Formula; Symmetry; System; Method; Formation energy [eV]
Al5PSbAs3; P1; neutral Vac_Al center (next to 2 As and 2 Sb), 30-atom supercell, elemental reference states; PBEsol; 2.60